At the PET-MAD-S 1.6 (machine-learned potential) level, CdGa4P4S [R3m, No. 160] shows a bulk modulus B of 74 GPa. According to PBEsol, In3Ga3AlP7 [R3m, No. 160] has a bulk modulus B of 75 GPa.